Simulation summary

monoclinic ordered Cs0.5KNa0.5AuAs (Pm, monoclinic) by DFT-HSE06 => mean separation ⟨d⟩ between potassium and its 15 closest neighbors 3.770 angstrom, mean separation ⟨d⟩ between cesium and its 15 closest neighbors 3.825 angstrom
monoclinic SnGe4Si (Pm, monoclinic) by r²SCAN+rVV10 => density of states within about 0.4 eV of the Fermi energy 0.045 states/eV per atom
Sr2Ir, (110) film, around 8 angstroms thick, outermost iridium swapped out for rhodium by rev-vdW-DF2 => density of states within about 0.2 eV of the Fermi energy 0.888 states/eV per atom
(100)-oriented tetragonal CaCu2Zn2 surface (I4/mmm, tetragonal), film thickness 6.2 Å by HSEsol => density of states within about 0.2 eV of the Fermi energy 0.288 states/eV per atom
Ti2AlN (P63/mmc), Pb substituting for Ti, 1 in 16 by r²SCAN+SOC (remark: doubtful: it includes the strain energy of another functional's geometry) => substitution energy 5.16 eV
tetragonal Sr2ScIr4Ge3 (P-4m2, tetragonal), substitutional Al impurity at the Ge site (AlGe) (4-fold site), on 1 of 12 sublattice sites by PET-OMat-S (machine-learned potential) => substitution energy -0.28 eV
W4Mo3 (C2/m) by DFT-r2SCAN => density of states within about 0.2 eV of the Fermi energy 0.465 states/eV per atom
(10-10)-oriented trigonal LuAgTe2 surface (P-3m1, trigonal), film thickness 11.1 Å by HSE12s => ionization energy 5.57 eV
(10-10)-oriented rhombohedral YTaN2 surface (R-3m, rhombohedral), film thickness 4.6 Å by BLYP => density of states within about 0.2 eV of the Fermi energy 0.326 states/eV per atom
orthorhombic ordered Cu2Te0.5Se2.5 (Pmmn, orthorhombic), substitutional Bi impurity at the Se site (BiSe) (next to 4 Cu), on 1 of 20 sublattice sites by DFT-r2SCAN => substitution energy 1.09 eV
triclinic In3Ga3P2As4 (P1, triclinic), neutral As-site vacancy (VAs) (site 3 of 4), pure-element reservoirs, 24-atom supercell by PET-MAD-S 1.6 (machine-learned potential) => energy of formation 2.17 eV
tetragonal ytterbium nickel borocarbide (YbNi2B2C) (I4/mmm, tetragonal) by DFT-r2SCAN => cell volume per atom 10.5 A^3/atom
RbPt2Se3 (R-3m), neutral Se vacancy, 24-atom cell, from the pure elements by DFT-PBEsol => energy of formation 2.73 eV
tetragonal Ba2Se3 (I4_1md, tetragonal) by PET-MAD-S 1.6+D3(BJ) (machine-learned potential) => cell volume per atom 31.9 A^3/atom
tetragonal Ru2CuO6 (P4_2/mnm, tetragonal), neutral H interstitial (H_{i}), pure-element reservoirs, 36-atom supercell by GAM (remark: doubtful: it includes the strain energy of another functional's geometry) => energy of formation -0.84 eV
trigonal LiTlZnSe2 (P3m1, trigonal) by r²SCAN+rVV10 => lattice parameter a 4.138 angstrom, lattice constant c 7.908 angstrom
Sr8Bi3SbO2 (Amm2) by PBEsol+D3(BJ) => orientationally averaged effective hole mass (harmonic average) 0.189 m_0
trigonal NbMoSe3Te (P-3m1, trigonal) by optB88-vdW => density of states within about 0.4 eV of the Fermi energy 0.451 states/eV per atom
tetragonal Ni5Ga2Sb (I4/mmm, tetragonal), neutral Sb-site vacancy (VSb), 32-atom simulation cell by DFT-r2SCAN => average outward relaxation of the first-neighbor shell around the defect -0.046 angstrom, largest displacement magnitude among host-lattice atoms 0.064 angstrom
monoclinic VPt2SSe5 (Cm, monoclinic), sheet, number of layers: 2 by DFT-r2SCAN => largest on-site spin moment 1.259 Bohr magnetons
(010)-oriented orthorhombic Ti3Ru3Ni2Al2 surface (Amm2, orthorhombic), film thickness 8.3 Å by r²SCAN+rVV10 => surface energy γ 2.58 J/m²
orthorhombic lithium arsenide (Li3As) (Immm, orthorhombic) by evGW@r²SCAN => calculated E_gap 2.08 eV
Sn2HgS3 (I4/mmm), (100) surface, 7.9 Å film by DFT-r2SCAN => mean distance to the closest neighbouring atom 2.586 angstrom, film thickness t from the outermost nuclear positions 7.378 angstrom, separation of the closest pair of atoms 2.402 angstrom
silver tetrachloroaurate (AgAuCl4), sheet by DFT-HSE06 => lattice parameter a 4.363 angstrom, b-axis length 13.21 angstrom, thickness between the outermost atoms 2.877 angstrom